formula	space group	case	functional	remark	result	experimental value
TiSTe	P-3m1, #164	-	PBE+D3(BJ)	-	D_calc 5.166 g/cc; average nearest-neighbor distance 2.533 Å; a-axis length 3.481 Å; c-axis length 12.71 Å; mean Ti-site bond distance (CN = 6) 2.603 Å	-
Al3InN4	Pm-3m	-1% uniaxial strain along [110]	DFT (LDA)	-	D_calc 5.582 g/cc; average nearest-neighbor distance 2.101 Å; min. In–1NN distance 2.101 Å; longest In–neighbour distance in the first coordination sphere 2.121 Å; mean transverse strain ε_trans 0.202 %	-
Sr3PCl3	Pm-3m	-	DFT (PBEsol)	-	D_calc 3.141 g/cc; average nearest-neighbor distance 2.979 Å; a-axis length 5.959 Å; mean Sr-site bond distance (CN = 6) 2.979 Å	-
Y2ScBN4	Cm, #8	-	DFT (PBE)	-	D_calc 3.464 g/cc; average nearest-neighbor distance 1.779 Å; a-axis length 11.86 Å; unit cell dimension b 3.890 Å; c-axis length 7.210 Å; β angle of the conventional unit cell 123.4 deg	-
Li3InF6	Fm-3m, #225	-	DFT (r2SCAN)	-	D_calc 3.305 g/cc; average nearest-neighbor distance 2.114 Å; a-axis length 7.946 Å; average distance from the Li site to its first coordination shell 2.633 Å	-
zinc telluride (ZnTe)	-	+0.8% (001) biaxial strain	DFT (PBEsol)	-	D_calc 5.696 g/cc; average nearest-neighbor distance 2.634 Å; min. Te–1NN distance 2.634 Å; longest Te–neighbour distance in the first coordination sphere 2.634 Å; strain perpendicular to the (001) plane -0.908 %	unstrained ZnTe (F-43m): density 5.7 g/cm³ (300 K)
TeMoO6	P4mm	-	DFT (PBEsol)	-	D_calc 4.855 g/cc; average nearest-neighbor distance 1.850 Å; a-axis length 5.330 Å; c-axis length 3.846 Å	-
PtCuGe2	Pnnm, #58	-	DFT (PBEsol)	-	D_calc 10.48 g/cc; average nearest-neighbor distance 2.495 Å; a-axis length 5.142 Å; unit cell dimension b 6.406 Å; c-axis length 3.885 Å; mean Pt-site bond distance (CN = 8) 2.560 Å	-
cubic perovskite cesium manganese trifluoride	-	-	DFT (PBE)	not the ground state	D_calc 4.824 g/cc; average nearest-neighbor distance 2.374 Å; a-axis length 4.384 Å; mean Cs-site bond distance (CN = 12) 3.100 Å	a = 4.328 Å (3C perovskite, X-ray diffraction)
PbMgTa2N4	I-4m2, #119	-	DFT (PBE)	-	D_calc 11.16 g/cc; average nearest-neighbor distance 2.251 Å; a-axis length 4.558 Å; c-axis length 9.300 Å; mean Pb-site bond distance (CN = 6) 2.335 Å	-
NaLiHg2Te2	P-3m1	-	DFT (PBE)	-	D_calc 6.733 g/cc; average nearest-neighbor distance 3.144 Å; a-axis length 5.171 Å; c-axis length 7.310 Å; mean Hg-site bond distance (CN = 3) 3.019 Å	-
Re3MoO12	P4/mmm, #123	-	DFT (PBEsol)	doubtful	D_calc 6.551 g/cc; average nearest-neighbor distance 1.879 Å; c-axis length 7.542 Å; mean Re-site bond distance (CN = 5) 1.881 Å	-
Cd2BiAsS6	P312, #149	-	DFT (PBE)	-	D_calc 4.526 g/cc; average nearest-neighbor distance 2.523 Å	-
IrNiSi4	C2/m, #12	-	DFT (PBE)	-	D_calc 6.949 g/cc; average nearest-neighbor distance 2.374 Å; a-axis length 13.05 Å; unit cell dimension b 3.936 Å; c-axis length 6.856 Å; β angle of the conventional unit cell 99.69 deg	-
Cs2ScAgCl6	P4/mmm	P4/mmm order with 67% unlike pairs	DFT (PBEsol)	-	D_calc 3.753 g/cc; average nearest-neighbor distance 2.709 Å	-
HfNbAl3C4	P-6m2, #187	-	DFT (PBEsol)	-	D_calc 6.518 g/cc; average nearest-neighbor distance 2.072 Å; a-axis length 3.296 Å; c-axis length 21.68 Å; mean Nb-site bond distance (CN = 6) 2.325 Å	-
InY3Al2N6	Cm, #8	-	DFT (PBEsol)	-	D_calc 5.040 g/cc; average nearest-neighbor distance 2.059 Å; a-axis length 11.83 Å; unit cell dimension b 3.565 Å; c-axis length 8.132 Å; β angle of the conventional unit cell 93.32 deg	-
ScGa2Al2N5	P1	-	DFT (PBE)	-	D_calc 5.305 g/cc; average nearest-neighbor distance 2.054 Å; a-axis length 5.207 Å; unit cell dimension b 6.034 Å; c-axis length 6.711 Å	-
antifluorite magnesium plumbide	-	-0.75% (001) biaxial strain	DFT (PBE)	-	D_calc 5.186 g/cc; average nearest-neighbor distance 2.985 Å; min. Pb–1NN distance 2.985 Å; longest Pb–neighbour distance in the first coordination sphere 2.985 Å; strain perpendicular to the (001) plane 0.617 %	unstrained Mg2Pb (antifluorite, Fm-3m): density 5.1 g/cm³
Cu4In3ScO8	P2/m	-	DFT (PBEsol)	-	D_calc 5.959 g/cc; average nearest-neighbor distance 1.907 Å; a-axis length 5.702 Å; unit cell dimension b 3.283 Å; c-axis length 11.49 Å; β angle of the conventional unit cell 90.15 deg	-
rock-salt germanium monosulfide	-	-	rev-vdW-DF2	-	D_calc 4.391 g/cc; average nearest-neighbor distance 2.705 Å; a-axis length 5.410 Å; minimum distance from Ge to any other atom 2.705 Å	GeS (amorphous): density 3.31 g/cm³ (freshly precipitated powder)
Ge2BiAlS5	P3m1, #156	-	rev-vdW-DF2	-	D_calc 4.760 g/cc; average nearest-neighbor distance 2.608 Å; a-axis length 3.769 Å; c-axis length 15.36 Å; mean Al-site bond distance (CN = 6) 2.541 Å	-
TaMoS4	Pm, #6	-	PBE+D3(BJ)	-	D_calc 6.310 g/cc; average nearest-neighbor distance 2.421 Å; a-axis length 5.614 Å; unit cell dimension b 3.235 Å; c-axis length 6.167 Å; β angle of the conventional unit cell 107.8 deg	-
HfVN2	P-6, #174	-	DFT (r2SCAN)	-	D_calc 9.794 g/cc; average nearest-neighbor distance 2.040 Å; a-axis length 5.140 Å; c-axis length 5.723 Å; average distance from the V site to its first coordination shell 2.056 Å	-
MgPb5Se3Te3	P3m1, #156	-	DFT (PBEsol)	-	D_calc 6.104 g/cc; average nearest-neighbor distance 2.885 Å; a-axis length 4.350 Å; c-axis length 27.89 Å; mean Pb-site bond distance (CN = 4) 3.047 Å	-
PbGe2C	R3m, #160	-	DFT (PBEsol)	-	D_calc 7.329 g/cc; average nearest-neighbor distance 2.185 Å; a-axis length 3.868 Å; c-axis length 19.12 Å; mean Pb-site bond distance (CN = 3) 2.355 Å	-
LaMnO3	Pm-3m	-	DFT (PBE)	-	D_calc 6.767 g/cc; average nearest-neighbor distance 2.112 Å; a-axis length 3.901 Å; mean Mn-site bond distance (CN = 6) 1.950 Å	LaMnO3 (phase not stated): density 6600 kg/m³, or 6.6 g/cm³ (298 K, theoretical density from lattice constants)
titanium(II) sulfide (TiS)	F-43m, #216	-	DFT (PBE)	-	D_calc 3.259 g/cc; average nearest-neighbor distance 2.365 Å; a-axis length 5.461 Å; minimum distance from Ti to any other atom 2.365 Å	TiS (rhombohedral, high temperature form): density 4.5 g/cm³
PdNi2	Immm, #71	-	DFT (PBEsol)	-	D_calc 10.41 g/cc; average nearest-neighbor distance 2.512 Å; a-axis length 2.609 Å; unit cell dimension b 3.519 Å; c-axis length 7.776 Å; mean Pd-site bond distance (CN = 12) 2.572 Å	-
ReVS2Se2	P3m1, #156	-	PBE+D3(BJ)	-	D_calc 7.293 g/cc; average nearest-neighbor distance 2.403 Å; a-axis length 3.191 Å; c-axis length 11.85 Å; mean Re-site bond distance (CN = 6) 2.464 Å	-
Mo3Ti4N7	C2/m, #12	-	DFT (PBEsol)	-	D_calc 7.173 g/cc; average nearest-neighbor distance 2.076 Å; a-axis length 10.01 Å; unit cell dimension b 2.950 Å; c-axis length 9.078 Å; β angle of the conventional unit cell 94.07 deg	-
zinc-blende FeO	F-43m	-	DFT (LDA)	not the ground state	D_calc 5.373 g/cc; average nearest-neighbor distance 1.932 Å; a-axis length 4.462 Å; mean O-site bond distance (CN = 4) 1.932 Å	FeO (cubic, Fm-3m): density 5700 kg/m³, or 5.7 g/cm³ (298 K)